Computed values

[DFT-HSE06] Bi₂SnO₅ [Cmc2₁]: theoretical minimum direct band gap = 3.217 eV, median of the energy distribution of optical transitions = 7.824 eV
[DFT-r2SCAN] Zr₂MnIr₂CoAl₂ [P4̄m2]: average DOS within approximately ±0.2 eV of the Fermi level = 0.413 states/eV per atom, spin polarization ratio near the Fermi energy = 45.71 %, largest atomic spin magnetic moment = 3.945 μB
[DFT (LDA)] tin disulfide (SnS₂), 2D sheet: theoretical bandgap energy = 1.49 eV
[AM05] FeAlGe [P4/nmm] (remark: doubtful: it includes the strain energy of another functional's geometry): formation enthalpy = -0.30 eV atom⁻¹
[DFT-r2SCAN] Ru3Ni [Pmm2], +1.5% biaxial strain in the (001) plane: volume = 13.1 A^3/atom
[HSE06+D3] As2S2Se [R-3m], +1.5% biaxial strain in the (0001) plane, other dimensions held: theoretical minimum direct band gap = 1.413 eV, hole eff. mass (directional harmonic avg.) = 0.651 mₑ, strain energy Es = 4.481 meV atom⁻¹, avg. in-plane stress (+ = tension) = 2.224 GPa
[DFT-r2SCAN] Au₂Sn₃ [P6₃/mmc]: unit-cell parameter a = 4.609 Å, length of lattice vector c = 13.24 Å, density = 10.23 g/cc, average nearest-neighbor distance = 2.849 Å
[PET-OMat-S (machine-learned potential)] W₃Pb [Pm3̄n], (111)-plane biaxial strain: +1%: volume = 17.8 A^3/atom